Calculated properties

[transition-state theory on HSE06-D3(BJ)//r²SCAN+rVV10 (no better than guessing on published processes)] amorphous WO3 with 4.1 OH per nm² (a model of tungsten's native oxide) versus amorphous SiO2 with 4.1 OH per nm², initial uptake of tricarbonyl(trimethylenemethane)ruthenium after the inhibitor (dimethylamino)trimethylsilane (100 Pa; a full layer wherever it stays), precursor at 10 Pa (remark: r2SCAN+rVV10 missed its lab check on sticking probabilities; first steps on ideal surfaces, not a film's selectivity; one patch of a glass that a learned potential made; the limits are for a further step that takes 1 s or no time; the reference surface relaxed to a lower form; the slab has a lower form; this approach missed its lab check on selectivity; uptake on SiO2 is rough; uptake on oxidised W is rough): lower bound of log10 of the oxidized-W-to-SiO2 uptake-rate ratio at 150 °C = -12.8, lower bound of log10 of the oxidized-W-to-SiO2 uptake-rate ratio at 250 °C = -12.7, upper limit of log10 of the uptake rate on oxidized W over that on SiO2 at 150 °C = 3.1, upper limit of log10 of the uptake rate on oxidized W over that on SiO2 at 250 °C = 3.4